Calculated properties

Compound, Space group, Case, measured, Method, Result
manganese(III) fluoride, C2/c, element: Mn, -, r2SCAN+U (U by linear response), "r2SCAN+U band gap (own U, no V) 1.93 eV"
Si2O(BO3)2, Cc, -, -, r2SCAN, mean atomic volume 11.5 Å³/atom
RbNi2F6, Fd-3m, -, -, r2SCAN+U, crystallographic density Dx 4.13 g/cc; electronic density of states at the Fermi level N(EF) 0.163 per eV per atom
gadolinium oxyhydride, F-43m, -, -, r2SCAN, E_f -2.41 eV per atom
KSi2O4I, P21/m, -, -, r2SCAN+rVV10, E_f -2.66 eV per atom
aluminum, Fm-3m, -, "bulk modulus 76 GPa (polycrystal, average value)", r2SCAN, bulk modulus B0 94 GPa
Li2WSiO6, R3, -, -, r2SCAN, E_f -2.50 eV per atom
Ca6Co9Ni4Sb, I4/mcm, -, -, r2SCAN, magnetic moment per atom 0.87 Bohr magnetons per atom